{"compound": "Ba2MnTaO6", "space_group": "I4/mmm, no. 139", "method": "HSE06", "max. atomic moment [μ_B]": 3.31, "magnetisation μ_0M [T]": 0.00, "energy gain of the FM state over the most stable alternative spin configuration [meV per magnetic atom]": -8}
{"compound": "AcNiO3", "space_group": "Pm-3m, no. 221", "method": "r²SCAN", "max. atomic moment [μ_B]": 1.04, "magnetisation μ_0M [T]": 0.20, "absolute value of the spin polarization at E_F [%]": 100, "energy gain of the FM state over the most stable alternative spin configuration [meV per magnetic atom]": 9}
{"compound": "NiCuAuSe", "space_group": "Immm, no. 71", "method": "r2SCAN+rVV10", "max. atomic moment [μ_B]": 0.79, "magnetisation μ_0M [T]": 0.00, "absolute value of the spin polarization at E_F [%]": 0.00, "energy gain of the FM state over the most stable alternative spin configuration [meV per magnetic atom]": -53}
{"compound": "NaCoC", "space_group": "Cmce, no. 64", "method": "r²SCAN", "max. atomic moment [μ_B]": 0.55, "magnetisation μ_0M [T]": 0.00, "absolute value of the spin polarization at E_F [%]": 0.00, "energy gain of the FM state over the most stable alternative spin configuration [meV per magnetic atom]": -21.3}
{"compound": "CaCo3Cu5", "space_group": "P6/mmm, no. 191", "method": "r²SCAN", "remark": "the magnetic order is undecided", "max. atomic moment [μ_B]": 1.99, "magnetisation μ_0M [T]": 0.53, "absolute value of the spin polarization at E_F [%]": 37, "energy gain of the FM state over the most stable alternative spin configuration [meV per magnetic atom]": 1}
{"compound": "C15 NbCo2", "space_group": "Fd-3m", "method": "r2SCAN+rVV10", "max. atomic moment [μ_B]": 1.59, "magnetisation μ_0M [T]": 1.00, "absolute value of the spin polarization at E_F [%]": 7, "energy gain of the FM state over the most stable alternative spin configuration [meV per magnetic atom]": 66}
{"compound": "CoGa2S4 (cobalt thiogallate)", "space_group": "P-3m1, no. 164", "method": "r2SCAN+rVV10", "remark": "the magnetic order is undecided", "max. atomic moment [μ_B]": 2.43, "magnetisation μ_0M [T]": 0.00}
{"compound": "Cu2NiO3", "space_group": "C2/c", "method": "r2SCAN+U", "max. atomic moment [μ_B]": 1.63, "magnetisation μ_0M [T]": 0.00}